Simulation summary

formula & symmetry & method & calculated smallest direct band-gap energy Eg,dir [eV] \\
\hline
PbAu2Cl8 & I422 & DFT-HSE06 & 2.45 \\
KNaSO4 & P3m1 & DFT-r2SCAN & 6.06 \\
CsSbSe2 & R-3m & DFT-HSE06 & 1.64 \\
LiYCl4 & P4/nbm & DFT-HSE06 & 5.60 \\